DFT results

## trigonal MoNbS₈W₂ (P3m1), V_S⁰ (site 7 of 8), periodic cell with 36 atoms
r2SCAN+D3(BJ) results
average DOS within approximately ±0.4 eV of the Fermi level: 0.231 states/eV per atom

## rhombohedral Al₄C₆Hf₃ (R-3m)
PBE results
average DOS within approximately ±0.4 eV of the Fermi level: 0.140 states/eV per atom

## tetragonal CTa₂ (I4/mcm)
LDA results
average DOS within approximately ±0.4 eV of the Fermi level: 0.459 states/eV per atom

## tetragonal Al₇Si (P4/mmm), Hg_Si, 1 out of 8
PBE results
average DOS within approximately ±0.4 eV of the Fermi level: 0.404 states/eV per atom

## tetragonal Co₂Fe₂MnSi₂V (P-4m2)
RPBE results
average DOS within approximately ±0.4 eV of the Fermi level: 0.496 states/eV per atom
near-EF spin polarization: 78.17 %
maximum site-projected spin moment: 3.138 μ_B

## TaWS3Te (P3m1), neutral Te vacancy, 24-atom cell
r2SCAN+D3(BJ) results
average DOS within approximately ±0.4 eV of the Fermi level: 0.367 states/eV per atom

## hexagonal Ga₃Mg (P6₃/mmc), Al_Mg, 1 out of 6
PBEsol results
remark: doubtful
average DOS within approximately ±0.4 eV of the Fermi level: 0.421 states/eV per atom

## tetragonal O₂Ru (P4₂/mnm), Cl_O, 1 out of 16
LAK results
average DOS within approximately ±0.4 eV of the Fermi level: 0.556 states/eV per atom

## orthorhombic C₄Nb₃Ta (Pmm2), Mo_Ta, 1 out of 4
PBEsol results
average DOS within approximately ±0.4 eV of the Fermi level: 0.234 states/eV per atom

## tetragonal Nb₂PtRu (P4/mmm), Ru_Nb⁰, periodic cell with 32 atoms
r2SCAN results
average DOS within approximately ±0.4 eV of the Fermi level: 0.716 states/eV per atom

## rhombohedral AgCl₆LiTc (R3), Zn_Li, 1 out of 4
r2SCAN results
remark: doubtful
average DOS within approximately ±0.4 eV of the Fermi level: 0.811 states/eV per atom

## orthorhombic AlMg₁₄Zn (Amm2), V_Mg⁰ (site 3 of 7), periodic cell with 32 atoms
PBEsol results
average DOS within approximately ±0.4 eV of the Fermi level: 0.412 states/eV per atom

## Si2GeSn (R3m)
PBE results
average DOS within approximately ±0.4 eV of the Fermi level: 0.091 states/eV per atom

## monoclinic AgCuIn₂Pd₄ (Pm)
r2SCAN results
average DOS within approximately ±0.4 eV of the Fermi level: 0.318 states/eV per atom

## rhombohedral Mo₃W (R-3m)
PBE results
average DOS within approximately ±0.4 eV of the Fermi level: 0.597 states/eV per atom

## monoclinic Ir₃Se₄Te₂ (Cm)
LDA (VWN) results
average DOS within approximately ±0.4 eV of the Fermi level: 0.251 states/eV per atom

## trigonal MoN₂Ti (P3m1), V_Mo⁰ (site 1 of 2), periodic cell with 32 atoms
PBE results
average DOS within approximately ±0.4 eV of the Fermi level: 0.462 states/eV per atom

## rhombohedral CHf₂N₃Ti₂ (R3m)
PBEsol results
average DOS within approximately ±0.4 eV of the Fermi level: 0.337 states/eV per atom

## AlB2-type TiB2 (P6/mmm), neutral N interstitial, 24-atom cell
r2SCAN results
average DOS within approximately ±0.4 eV of the Fermi level: 0.191 states/eV per atom

## hexagonal Cl₃Zr (P6₃/mcm), W_Zr, 1 out of 6
TPSS results
average DOS within approximately ±0.4 eV of the Fermi level: 0.364 states/eV per atom

## rhombohedral LiO₃Os (R-3c), Bi_Os, 1 out of 8
PBE results
average DOS within approximately ±0.4 eV of the Fermi level: 0.552 states/eV per atom

## ZrTi2N3 (P-3m1), neutral N vacancy (next to 3 Ti and 3 Zr), 24-atom cell
optB88-vdW results
average DOS within approximately ±0.4 eV of the Fermi level: 0.418 states/eV per atom

## Fe3Co2Ni (P4/mmm), Pd substituting for Ni, 1 in 4
revTPSS results
average DOS within approximately ±0.4 eV of the Fermi level: 0.797 states/eV per atom
near-EF spin polarization: -57.80 %
cell spin magnetic moment: 49.68 μ_B
maximum site-projected spin moment: 2.831 μ_B

## hexagonal MoS₄Zr (P-6m2), Se_S (next to 3 Mo), 1 out of 16
PBE+D3(BJ) results
remark: doubtful
average DOS within approximately ±0.4 eV of the Fermi level: 0.187 states/eV per atom